According to GGA-PBEsol, TiO2 (anatase, 8 f.u.) with Ti partially replaced by 2 Sc and 1 Mo (T = 0 K, single domain, strain fixed at the zero-stress geometry, most favorable configuration found, SG Cm, ideal anatase cell axes, a ≤ b) (remark: the same calculation in r2SCAN+rVV10 missed its lab check; the cell is polar, so this may be a frozen ferroelectric's response) has a permittivity between fields of ±1 MV/cm (along a) of 81.5, a polarization induced by 1 MV/cm (along a) of 7.12 μC/cm² and an energy density stored at 1 MV/cm (along a) of 2.77 J/cm³.

According to r²SCAN+rVV10 with PBEsol's Born charges and ε∞, perovskite SrZrO3 ((001) film at -3% biaxial strain, space group P21/m, pseudocubic axes a ≤ b, single domain at 0 K and fixed strain) (remark: not checked against measurements) has a permittivity between fields of ±1 MV/cm (normal to the film) of 54.3, a polarization induced by 1 MV/cm (normal to the film) of 4.72 μC/cm² and an energy density stored at 1 MV/cm (normal to the film) of 2.34 J/cm³.

At the LDA level, perovskite KTaO3 ((001) film at +1% biaxial strain, space group Amm2, pseudocubic axes a ≤ b, single domain at 0 K and fixed strain) (remark: the same calculation in r2SCAN+rVV10 missed its lab check; the cell is polar, so this may be a frozen ferroelectric's response; the soft mode is very sensitive to the pseudopotentials) shows a permittivity between fields of ±1 MV/cm (normal to the film) of 75.1, a polarization induced by 1 MV/cm (normal to the film) of 6.56 μC/cm² and an energy density stored at 1 MV/cm (normal to the film) of 3.16 J/cm³.

According to GGA-PBEsol, an anatase TiO2/SnO2 (001) superlattice (3 and 1 cation planes in turn, stress-free, space group P-4m2, the ideal anatase cell's axes a ≤ b, single domain at 0 K and fixed strain) (remark: the same calculation in r2SCAN+rVV10 missed its lab check) has a permittivity between fields of ±1 MV/cm (normal to the layers) of 18.7, a polarization induced by 1 MV/cm (normal to the layers) of 1.57 μC/cm² and an energy density stored at 1 MV/cm (normal to the layers) of 0.79 J/cm³.

At the LDA level, Be-alloyed rock-salt MgO containing 2 Be in place of Mg per 16 formula units (one quasi-random cell, (111) film clamped to the lattice of TiN, space group P1, pseudocubic axes a ≤ b ≤ c, single domain at 0 K and fixed strain) (remark: not checked against measurements; r2SCAN+rVV10 misses the rise in permittivity seen in real (Be,Mg)O films) shows a permittivity between fields of ±1 MV/cm (normal to the film) of 9.77, a polarization induced by 1 MV/cm (normal to the film) of 0.78 μC/cm² and an energy density stored at 1 MV/cm (normal to the film) of 0.39 J/cm³.

According to r²SCAN+rVV10 with PBEsol's Born charges and ε∞, perovskite SrTiO3 with 2 Sn for Ti in 8 formula units (one quasi-random cell, stress-free, space group Cmc21, pseudocubic axes a ≤ b ≤ c, single domain at 0 K and fixed strain) (remark: this method missed its lab check; the cell is polar, so this may be a frozen ferroelectric's response; its symmetry isn't settled; omits the quantum motion that keeps real SrTiO3 non-polar) has a permittivity between fields of ±1 MV/cm (along c) of 128, a polarization induced by 1 MV/cm (along c) of 11.26 μC/cm² and an energy density stored at 1 MV/cm (along c) of 3.40 J/cm³.

According to LDA, Zr-doped rutile TiO2 (5 Zr replacing Ti in 8 formula units) (one quasi-random cell, stress-free, space group Imm2, the ideal rutile cell's axes a ≤ b, single domain at 0 K and fixed strain) (remark: the same calculation in r2SCAN+rVV10 missed its lab check; the cell is polar, so this may be a frozen ferroelectric's response; undoped rutile TiO2 comes out much too soft) has a permittivity between fields of ±1 MV/cm (along c) of 52.8, a polarization induced by 1 MV/cm (along c) of 4.59 μC/cm² and an energy density stored at 1 MV/cm (along c) of 2.29 J/cm³.

At the r²SCAN+rVV10 with PBEsol's Born charges and ε∞ level, rutile TiO2 ((110) film at +2% biaxial strain, space group Ima2, the ideal rutile cell's axes a ≤ b, single domain at 0 K and fixed strain) (remark: this method missed its lab check; functionals disagree on how polar it is; the cell is polar, so this may be a frozen ferroelectric's response; undoped rutile TiO2 comes out much too soft) shows a permittivity between fields of ±1 MV/cm (normal to the film) of 129, a polarization induced by 1 MV/cm (normal to the film) of 11.31 μC/cm² and an energy density stored at 1 MV/cm (normal to the film) of 5.46 J/cm³.

According to GGA-PBEsol, anatase TiO2 with 2 Sc for Ti and 2 Cl for O in 8 formula units (lowest arrangement found, stress-free, space group P1, the ideal anatase cell's axes a ≤ b, single domain at 0 K and fixed strain) (remark: the same calculation in r2SCAN+rVV10 missed its lab check) has a permittivity between fields of ±1 MV/cm (along b) of 38.1, a polarization induced by 1 MV/cm (along b, in the stiffer sense) of 3.28 μC/cm², an energy density stored at 1 MV/cm (along b, in the stiffer sense) of 1.61 J/cm³, a polarization induced by 1 MV/cm (along b, in the softer sense) of 3.30 μC/cm² and an energy density stored at 1 MV/cm (along b, in the softer sense) of 1.63 J/cm³.

At the r²SCAN+rVV10 with PBEsol's Born charges and ε∞ level, rutile TiO2 (monodomain C2 phase at 0 K, epitaxially strained in the (100) plane to match MoO2, ideal rutile parent axes, fixed-strain conditions) (remark: this method missed its lab check; undoped rutile TiO2 comes out much too soft) shows a permittivity between fields of ±1 MV/cm (normal to the film) of 79.4, a polarization induced by 1 MV/cm (normal to the film) of 6.94 μC/cm² and an energy density stored at 1 MV/cm (normal to the film) of 3.54 J/cm³.

According to GGA-PBEsol, rutile TiO2 with 2 Y_Ti and 1 V_O per 8-f.u. cell (most energetically favorable configuration examined, (110) film with -2% biaxial misfit strain, symmetry Cm, ideal rutile parent-cell axes a ≤ b, constant-strain monodomain response at 0 K) (remark: the same calculation in r2SCAN+rVV10 missed its lab check; for one orientation of the dopants; the cell is polar, so this may be a frozen ferroelectric's response; its symmetry isn't settled; undoped rutile TiO2 comes out much too soft) has a permittivity between fields of ±1 MV/cm (normal to the film) of 16.2, a polarization induced by 1 MV/cm (normal to the film, in the stiffer sense) of 1.33 μC/cm² and an energy density stored at 1 MV/cm (normal to the film, in the stiffer sense) of 0.66 J/cm³.

At the GGA-PBEsol level, Si-doped rutile TiO2 (1 Si replacing Ti in 8 formula units) ((110) film clamped to the lattice of RuO2, space group P1, the ideal rutile cell's axes a ≤ b, single domain at 0 K and fixed strain) (remark: the same calculation in r2SCAN+rVV10 missed its lab check; for one orientation of the dopants; seems to include a switch that may be irreversible; the cell is polar, so this may be a frozen ferroelectric's response; undoped rutile TiO2 comes out much too soft) shows a permittivity between fields of ±1 MV/cm (normal to the film) of 132, a polarization induced by 1 MV/cm (normal to the film, in the stiffer sense) of 6.54 μC/cm² and an energy density stored at 1 MV/cm (normal to the film, in the stiffer sense) of 3.03 J/cm³.

According to GGA-PBEsol, perovskite (SrTiO3)_8 containing 1 substitutional Sn at Ti positions (stress-free, space group R3, pseudocubic axes a ≤ b ≤ c, single domain at 0 K and fixed strain) (remark: the same calculation in r2SCAN+rVV10 missed its lab check; seems to include a switch that may be irreversible; the cell is polar, so this may be a frozen ferroelectric's response; omits the quantum motion that keeps real SrTiO3 non-polar) has a permittivity between fields of ±1 MV/cm (along c) of 217, a polarization induced by 1 MV/cm (along c, in the stiffer sense) of 6.86 μC/cm², an energy density stored at 1 MV/cm (along c, in the stiffer sense) of 3.06 J/cm³, a polarization induced by 1 MV/cm (along c, in the softer sense) of 31.38 μC/cm² and an energy density stored at 1 MV/cm (along c, in the softer sense) of 7.90 J/cm³.

At the LDA level, perovskite SrTiO3 with 2 N for O and 1 O vacancy in 8 formula units (lowest arrangement found, stress-free, space group P1, pseudocubic axes a ≤ b ≤ c, single domain at 0 K and fixed strain) (remark: the same calculation in r2SCAN+rVV10 missed its lab check; functionals disagree on whether it's polar; the cell is polar, so this may be a frozen ferroelectric's response; omits the quantum motion that keeps real SrTiO3 non-polar) shows a permittivity between fields of ±1 MV/cm (along b) of 123, a polarization induced by 1 MV/cm (along b, in the stiffer sense) of 10.69 μC/cm², an energy density stored at 1 MV/cm (along b, in the stiffer sense) of 4.37 J/cm³, a polarization induced by 1 MV/cm (along b, in the softer sense) of 10.98 μC/cm² and an energy density stored at 1 MV/cm (along b, in the softer sense) of 4.70 J/cm³.

According to LDA, Ruddlesden-Popper Sr4Ti3O10 ((001) film clamped to the lattice of SrMoO3, space group Aea2, the ideal Ruddlesden-Popper cell's axes a ≤ b, single domain at 0 K and fixed strain) (remark: the same calculation in r2SCAN+rVV10 missed its lab check; the cell is polar, so this may be a frozen ferroelectric's response) has a permittivity between fields of ±1 MV/cm (normal to the film) of 29.1, a polarization induced by 1 MV/cm (normal to the film) of 2.49 μC/cm² and an energy density stored at 1 MV/cm (normal to the film) of 1.24 J/cm³.

According to LDA, anatase TiO2 with 2 Al for Ti and 1 O vacancy in 8 formula units (lowest arrangement found, (101) film at +2% biaxial strain, space group P-1, the ideal anatase cell's axes, single domain at 0 K and fixed strain) (remark: the same calculation in r2SCAN+rVV10 missed its lab check; for one orientation of the dopants) has a permittivity between fields of ±1 MV/cm (normal to the film) of 15.8, a polarization induced by 1 MV/cm (normal to the film) of 1.31 μC/cm² and an energy density stored at 1 MV/cm (normal to the film) of 0.65 J/cm³.

According to r²SCAN+rVV10 with PBEsol's Born charges and ε∞, the Ruddlesden-Popper phase Sr5Ti4O13 ((001) film at -0.5% biaxial strain, space group Ccce, the ideal Ruddlesden-Popper cell's axes a ≤ b, single domain at 0 K and fixed strain) (remark: this method missed its lab check) has a permittivity between fields of ±1 MV/cm (normal to the film) of 51.8, a polarization induced by 1 MV/cm (normal to the film) of 4.50 μC/cm² and an energy density stored at 1 MV/cm (normal to the film) of 2.24 J/cm³.

According to GGA-PBEsol, a (110) superlattice of rutile TiO2 and ZrO2 (2 and 2 cation planes in turn, stress-free, space group P-1, the ideal rutile cell's axes a ≤ b, single domain at 0 K and fixed strain) (remark: the same calculation in r2SCAN+rVV10 missed its lab check; undoped rutile TiO2 comes out much too soft) has a permittivity between fields of ±1 MV/cm (normal to the layers) of 55.7, a polarization induced by 1 MV/cm (normal to the layers) of 4.85 μC/cm² and an energy density stored at 1 MV/cm (normal to the layers) of 2.41 J/cm³.

According to GGA-PBEsol, perovskite (SrTiO3)_4 containing 1 substitutional Zr at Ti positions (film orientation: (001), biaxial strain: -1%, space group: P1, axes: pseudocubic with a ≤ b, single domain, temperature: 0 K, fixed strain) (remark: the same calculation in r2SCAN+rVV10 missed its lab check; for one orientation of the dopants; the cell is polar, so this may be a frozen ferroelectric's response; its symmetry isn't settled; omits the quantum motion that keeps real SrTiO3 non-polar) has a permittivity between fields of ±1 MV/cm (normal to the film) of 50.9, a polarization induced by 1 MV/cm (normal to the film, in the stiffer sense) of 4.41 μC/cm² and an energy density stored at 1 MV/cm (normal to the film, in the stiffer sense) of 2.23 J/cm³.

At the LDA level, rutile TiO2 with 2 La_Ti and 1 V_O per 8-f.u. cell (lowest-energy configuration found, (101) film epitaxially strained to MoO2, space group P1, ideal rutile axes, single domain at 0 K and constant strain) (remark: the same calculation in r2SCAN+rVV10 missed its lab check; the rutile cell is probably only metastable; the rutile cell is partly reconstructed; for one orientation of the dopants; undoped rutile TiO2 comes out much too soft) shows a permittivity between fields of ±1 MV/cm (normal to the film) of 27.2, a polarization induced by 1 MV/cm (normal to the film) of 2.32 μC/cm² and an energy density stored at 1 MV/cm (normal to the film) of 1.16 J/cm³.

According to LDA, rutile TiO2 with 4 Sc for Ti and 4 Ta for Ti in 8 formula units (lowest arrangement found, stress-free, space group P-421m, the ideal rutile cell's axes a ≤ b, single domain at 0 K and fixed strain) (remark: the same calculation in r2SCAN+rVV10 missed its lab check; undoped rutile TiO2 comes out much too soft) has a permittivity between fields of ±1 MV/cm (along b) of 35.1, a polarization induced by 1 MV/cm (along b) of 3.02 μC/cm² and an energy density stored at 1 MV/cm (along b) of 1.50 J/cm³.

According to LDA, calcium-doped TiO2 anatase (1 Ca in place of titanium and 1 vacant oxygen site in 8 formula units) (T = 0 K, single domain, strain fixed at the zero-stress geometry, most favorable configuration found, SG Cm, ideal anatase cell axes, a ≤ b) (remark: the same calculation in r2SCAN+rVV10 missed its lab check; the anatase cell is probably only metastable; the cell is polar, so this may be a frozen ferroelectric's response) has a permittivity between fields of ±1 MV/cm (along a) of 39.3, a polarization induced by 1 MV/cm (along a) of 3.39 μC/cm² and an energy density stored at 1 MV/cm (along a) of 1.68 J/cm³.

According to r²SCAN+rVV10 with PBEsol's Born charges and ε∞, Hf-doped rutile TiO2 (1 Hf replacing Ti in 8 formula units) ((110) layer locked in plane to the MoO2 lattice, single-domain monoclinic Cm, parent rutile cell with b ≥ a, all lattice vectors held fixed, 0 K) (remark: this method missed its lab check; for one orientation of the dopants; the cell is polar, so this may be a frozen ferroelectric's response; undoped rutile TiO2 comes out much too soft) has a permittivity between fields of ±1 MV/cm (normal to the film) of 71.6, a polarization induced by 1 MV/cm (normal to the film) of 6.25 μC/cm² and an energy density stored at 1 MV/cm (normal to the film) of 3.08 J/cm³.

According to LDA, Ruddlesden-Popper Sr3Ti2O7 with 1 La for Sr and 1 Sc for Ti in 2 formula units (lowest arrangement found, stress-free, space group P1, the ideal Ruddlesden-Popper cell's axes a ≤ b, single domain at 0 K and fixed strain) (remark: the same calculation in r2SCAN+rVV10 missed its lab check; the cell is polar, so this may be a frozen ferroelectric's response) has a permittivity between fields of ±1 MV/cm (along a) of 68.6, a polarization induced by 1 MV/cm (along a, in the stiffer sense) of 5.58 μC/cm², an energy density stored at 1 MV/cm (along a, in the stiffer sense) of 2.66 J/cm³, a polarization induced by 1 MV/cm (along a, in the softer sense) of 6.39 μC/cm² and an energy density stored at 1 MV/cm (along a, in the softer sense) of 3.17 J/cm³.